When a neutral native Ni interstitial (Ni_i) in La2Ni4AgP3 [P-4m2] (30-site supercell, all Δμ = 0 relative to the elemental phases) is calculated with r2SCAN+rVV10, the formation energy is 1.19 eV.

When the neutral Y vacancy (V_Y) (8-fold site) in Mg3Y2 [P4/mmm] (in the yttrium-rich limit, using a cell of 40 atoms) is calculated with WC (remark: doubtful: it includes the strain energy of another functional's geometry), the formation energy is 1.80 eV.

When neutral antisite Pb on the Sn sublattice (Pb_Sn) in Pb3SnS4 [P-1] (32-site supercell, all Δμ = 0 relative to the elemental phases) is calculated with DFT-HSE06, the formation energy is -0.46 eV.

We ran PET-OMat-S+D3(BJ) (machine-learned potential) on neutral antisite Si on the Nb sublattice (Si_Nb) in Nb2RuSi2 [C2/m] (30-site supercell, all Δμ = 0 relative to the elemental phases) and found that its formation energy is 1.76 eV.

When a neutral Te vacancy (site 4 of 4) in Zr3SnTe8 [P63mc] (24-atom cell, from the pure elements) is calculated with DFT-PBEsol, the formation energy is 1.56 eV.

We ran DFT-PBEsol on a neutral B interstitial (B_i) in YPd2Sb [P63/mmc] (32-site supercell, all Δμ = 0 relative to the elemental phases) (remark: doubtful) and found that its formation energy is 1.54 eV.

We ran DFT-HSE06 on neutral antisite Se on the S sublattice (Se_S) in Zn4SSeTe2 [Pmm2] (32-site supercell, all Δμ = 0 relative to the elemental phases) and found that its formation energy is 0.05 eV.

When the neutral Y vacancy (V_Y) (site 2 of 3) in Y4As3Te [Pmmm] (32-site supercell, all Δμ = 0 relative to the elemental phases) is calculated with PET-OMat-S (machine-learned potential), the formation energy is 3.33 eV.

When neutral antisite As on the Sc sublattice (As_Sc) (5-fold site) in Sc10As3Se3 [P-62m] (32-site supercell, all Δμ = 0 relative to the elemental phases) is calculated with DFT (LDA) (remark: doubtful: it includes the strain energy of another functional's geometry), the formation energy is -0.12 eV.

When the neutral In vacancy (V_In) in In2Ga3AlAs6 [P2] (24-site supercell, all Δμ = 0 relative to the elemental phases) is calculated with DFT-PBEsol (remark: doubtful: it relaxed to a cell whose proportions differ from the given one's by over 8%), the formation energy is 3.16 eV.

When a neutral Nb-on-W antisite (next to 4 Nb and 4 W) in NbW3 [Fm-3m] (32-atom cell, W-rich) is calculated with rev-vdW-DF2 (remark: doubtful: it includes the strain energy of another functional's geometry), the formation energy is 0.25 eV.

When a neutral Sc vacancy (next to 1 As and 5 S) in Sc4AsS3 [I4/mmm] (32-atom cell, from the pure elements) is calculated with DFT-HSE06 (remark: doubtful: it includes the strain energy of another functional's geometry), the formation energy is 1.13 eV.

When the neutral F vacancy (V_F) in Ba2F2BrI [P4mm] (24-site supercell, all Δμ = 0 relative to the elemental phases) is calculated with SevenNet-l3i5 (machine-learned potential), the formation energy is 4.96 eV.

We ran DFT (LDA) on a neutral Ge vacancy (site 1 of 6) in Ge8S3Se5 [P1] (32-atom cell, from the pure elements) and found that its formation energy is 1.52 eV.

We ran r2SCAN+D3(BJ)-ATM on the neutral O vacancy (Vac_O) (2-fold site) in ZnV2O6 (zinc metavanadate) [Amm2] (36-site supercell, all Δμ = 0 relative to the elemental phases) (remark: doubtful: the cell isn't fully relaxed) and found that its formation energy is 4.64 eV.

When the neutral Al vacancy (V_Al) in Ga3AlSe2S2 [P3m1] (32-site supercell, all Δμ = 0 relative to the elemental phases) is calculated with DFT (LDA) (remark: doubtful: it includes the strain energy of another functional's geometry), the formation energy is 3.35 eV.

We ran DFT-r2SCAN on the neutral Mo vacancy (V_Mo) (site 1 of 3) in TiMo3Se5Te3 [P1] (24-site supercell, all Δμ = 0 relative to the elemental phases) (remark: doubtful: it includes the strain energy of another functional's geometry) and found that its formation energy is 4.32 eV.

We ran DFT-r2SCAN on the neutral Fe vacancy (V_Fe) in Ba2TiFeO6 [Fm-3m] (40-site supercell, all Δμ = 0 relative to the elemental phases) and found that its formation energy is 7.93 eV.

We ran DFT-r2SCAN on neutral antisite S on the Mo sublattice (S_Mo) (next to 4 S and 2 Se) in MoVS2Se2 [Pm] (24-site supercell, all Δμ = 0 relative to the elemental phases) (remark: doubtful: it includes the strain energy of another functional's geometry) and found that its formation energy is 5.97 eV.

We ran LAK on a neutral O vacancy (site 1 of 2) in NaMgSO4F [C2/c] (32-atom cell, from the pure elements) (remark: doubtful: it includes the strain energy of another functional's geometry) and found that its formation energy is 3.38 eV.

We ran mBEEF on a neutral Al vacancy in Sr3AlO [Pm-3m] (40-atom cell, from the pure elements) (remark: doubtful: it includes the strain energy of another functional's geometry) and found that its formation energy is 0.65 eV.

We ran MACE-MPA-0 (machine-learned potential) on the neutral Y vacancy (V_Y) in YZr3N4 [Pm-3m] (32-site supercell, all Δμ = 0 relative to the elemental phases) and found that its formation energy is 3.71 eV.

When neutral antisite Sn on the S sublattice (Sn_S) (site 3 of 3) in Pb4SnS3Se2 [Imm2] (30-site supercell, all Δμ = 0 relative to the elemental phases) is calculated with DFT (LDA) (remark: doubtful: it includes the strain energy of another functional's geometry), the formation energy is 2.46 eV.

We ran DFT-r2SCAN on the neutral Pb vacancy (V_Pb) (next to 1 As and 5 I) in Pb4AsI5 [P-1] (30-site supercell, all Δμ = 0 relative to the elemental phases) (remark: doubtful) and found that its formation energy is 2.28 eV.

We ran DFT-PBEsol on a neutral Al-on-In antisite in InAl2BN4 [P-42m] (32-atom cell, from the pure elements) and found that its formation energy is -3.53 eV.

When neutral antisite vanadium on the Zn sublattice in VMn2Zn [P4/mmm] (32-site supercell, all Δμ = 0 relative to the elemental phases) is calculated with MACE-MPA-0 (machine-learned potential), the formation energy is -0.51 eV.

When a neutral Hg vacancy (site 2 of 2) in Hg3Zn5Te8 [Cm] (32-atom cell, from the pure elements) is calculated with DFT-r2SCAN, the formation energy is 1.62 eV.

When a neutral Ga vacancy (next to 3 P and 1 Sb) in Ga5P4Sb [I-4] (30-atom cell, from the pure elements) is calculated with DFT-r2SCAN, the formation energy is 3.87 eV.

We ran DFT-HSE06 on neutral antisite Hf on the Cu sublattice (Hf_Cu) in Hf2Pd2Cu2InGa [P-4m2] (32-site supercell, all Δμ = 0 relative to the elemental phases) (remark: doubtful: it includes the strain energy of another functional's geometry) and found that its formation energy is 1.50 eV.

We ran DFT-HSE06 on a neutral Sn vacancy (next to 2 Si and 2 Sn) in Si4GeSn3 [Cmm2] (32-atom cell, from the pure elements) (remark: doubtful: it includes the strain energy of another functional's geometry) and found that its formation energy is 2.48 eV.

When a neutral native Hf interstitial (Hf_i) in Hf5MoSi4 [P4/m] (30-site supercell, all Δμ = 0 relative to the elemental phases) is calculated with DFT-PBEsol, the formation energy is 4.16 eV.

We ran DFT-r2SCAN on neutral antisite Sn on the Se sublattice (Sn_Se) (next to 2 Mn, 1 Sn and 1 Zn) in MnZnSnSe4 [Imma] (28-site supercell, all Δμ = 0 relative to the elemental phases) and found that its formation energy is 2.07 eV.